{"formula": "bare Ru(0001) surface", "case": "band of the Mo-O stretch of O bonded to Mo and Ru (one mode per cell) at the reacting site after the step MoOCl4 → MoOCl3* + Cl*, lateral cell size 1.0 nm²", "xc": "rev-vdW-DF2", "remark": "such values missed their lab check in r2SCAN+rVV10; the product may have lower forms", "harmonic wavenumber [cm-1]": 739}
{"formula": "amorphous InGaZnO4", "case": "H atom (of a hydroxyl; nearest O at 1.013 and 1.51 Å; its O has Ga at 1.89 Å (which has 5 O), In at 2.09 Å (5 O)) at an O vacancy holding two H (charge +2; as one H on metal and a hydroxyl; the missing O was bonded to 2 In and 1 Zn; nearest metals In at 2.0 Å, In at 2.3 Å, Zn at 2.7 Å, Ga at 3.4 Å and Ga at 3.6 Å)", "xc": "LAK on r2SCAN geometries", "remark": "such values missed their lab check, which had only other elements; a learned potential made the glass; the structure isn't a minimum in HSE06", "quadrupole coupling C_Q of ²H [MHz]": 0.156, "field-gradient asymmetry η": 0.07}